Simulation summary

r²SCAN+rVV10 run on Mo(110), with half a layer of O in threefold hollows (2×1), reaction aniline → NHPh* + H* (by N-H scission, with the H going to the surface's O), 1.12 nm² cell finished: transition-state Bader charge of the reacting Mo atom = 0.34 e, transition-state Bader charge of the reacting O atom = -1.17 e, transition-state Bader charge of the reacting N atom = -1.25 e, transition-state Bader charge of the reacting H atom = 0.59 e